At the TASK level, the F-decorated V_N near the interface between Si₃N₄ and the polar GaN surfaces (1.2 Å into the amorphous Si3N4 from interface 1, the Ga face, (0001), of GaN against Si3N4) (remark: one site in one model; shallow levels aren't counted) shows a thermodynamically stable charge state for E_F at the GaN valence band maximum of 2 e and a stable charge state at the CBM of GaN of 0.00 e. At the PBEsol ΔSCF on r2SCAN geometries level, Si-site Au in β-Si₃N₄ (charge -3, atom: Si with 4 N at 1.62 to 1.77 Å, 3.5 Å from the defect) (remark: such values missed their lab check; the frozen core may make Si's shifts 10 to 20% too large) shows a Si 2p binding energy shift with respect to the pristine bulk of -2.09 eV.